Simulation summary

[r²SCAN0] Rb4HCl3 [No. 221] (remark: doubtful: it includes the strain energy of another functional's geometry): excess enthalpy over a mechanical mixture of Fm-3m RbCl and Fm-3m RbH = 15.75 meV atom⁻¹